DFT results

[PET-OMat-S (machine-learned potential)] Al2ZrHfN4 (R3m, no. 160): shear modulus (Hill average) = 142.2 GPa, Young's modulus (Hill average) = 354.7 GPa, elastic constant C11 = 422.2 GPa, elastic constant C12 = 165.7 GPa, elastic constant C13 = 109.0 GPa, elastic constant C33 = 490.4 GPa
[r2SCAN+rVV10] Ni3C (P6322, no. 182), (10-10)-plane biaxial strain: +2.25%, cell clamped out of plane: density of states within about 0.2 eV of the Fermi level = 0.631 states/eV per atom
[HISS] FeMo3 (Pm-3n, no. 223): bulk modulus = 254 GPa
[r2SCAN+D3(BJ)] C24H12Cl4N4O2S8 (P-1, no. 2), pressurized to 2 GPa (remark: without LO-TO splitting): highest zone-center phonon = 3296 cm⁻¹
[PET-OMat-S (machine-learned potential)] C54-TiSi2, shear strain of +1.5% between the [100] and [001] directions: energy relative to the unstrained cell = 1.054 meV/atom, shear stress = 1.560 GPa
[PBEsol] Sc5CsS8 (C2/m, no. 12): calculated band gap = 1.34 eV
[PET-OMat-S (machine-learned potential)] CaSrNI (R-3m, no. 166): formation energy = -1.20 eV per atom
[HSE06] ZnPdNiLa2 (Imm2, no. 44): volume = 21.9 Å³ per atom
[PBEsol] T1-phase NaNbO3 (Cmcm) (remark: doubtful): formation energy = -2.60 eV per atom; vs lab value: NaNbO3 (Pbcm): formation enthalpy -1315.9 kJ/mol (298 K)
[HSE06] InBa (P-1, no. 2): volume = 38.8 Å³ per atom
[r2SCAN+rVV10] Au3Ti (Pm-3m, no. 221): formation energy = -0.15 eV per atom
[AM05] MnCr3Ga4 (P4/mmm): calculated band gap = 0.00 eV